DFT results

Calculations on Na2CaO2 (space group I-42d) with DFT (r2SCAN) yield a mean atomic volume of 16.1 Å³/atom. Calculations on a (1 1 0)-oriented surface of Mn4GaGe (space group P2/m) with DFT (r2SCAN) yield a work function φ of 4.35 eV. With r2SCAN+rVV10, we obtain for Ni2TeS2 (space group P-1) a ΔHf of -0.38 eV per atom. Calculations on NiIn3O6 (space group Ibca) with r2SCAN+U yield a density of 6.79 g/cc and a decomposition energy (negative if stable) of 78 meV per atom. With r2SCAN+rVV10, we obtain for BiGeS4 (space group P-1) a ΔHf of -0.35 eV per atom. With DFT (r2SCAN), we obtain for the (210) surface of Ti2NbTc (space group Fm-3m) a surface energy of 2.12 J m⁻². Calculations on HfW4O12 (space group P-1) with r2SCAN+U yield a ΔHf of -2.33 eV per atom. With DFT (r2SCAN), we obtain for Ag3(HSeO4)(SeO4) (space group P1) a density of 5.28 g/cc and an E_coh per atom of 3.34 eV per atom. With r2SCAN+rVV10, we obtain for HgIn2Te3I2 (space group C2) a mean atomic volume of 37.7 Å³/atom. With the learned potential PET-MAD, at its own relaxed structure and not DFT's, we obtain for Bi3S5 (space group P-1) a volume V after geometry optimisation with a machine-learned force field of 26.09 Å³/atom, a MLIP formation energy (MLIP-relaxed structures) of -0.321 eV per atom and a machine-learned force field energy above the hull of competing phases at MLFF-optimised geometries of 81 meV per atom. Calculations on CaPdO2 (space group Cmcm) with DFT (r2SCAN) yield a mean atomic volume of 14.3 Å³/atom. Calculations on the (0001) surface of NbRh2Pd (space group R-3m) with DFT (r2SCAN) yield a surface energy of 2.15 J m⁻². With r2SCAN+U, we obtain for CaNiScO4 (space group Pc) a ΔHf of -2.68 eV per atom. With r2SCAN+rVV10, we obtain for a (0 1 0)-oriented surface of Cs10Rb2TiPb5Sn3S4 (space group P21/m) a surface energy of 0.26 J m⁻². With DFT (r2SCAN), we obtain for Ca2AlOsO6 (space group P21/c) a density of 6.05 g/cc, a decomposition energy (negative if stable) of -19 meV per atom and an E_coh per atom of 5.92 eV per atom. Calculations on NiAl2ZrN4 (space group Pc) with DFT (r2SCAN) yield a ΔHf of -1.25 eV per atom.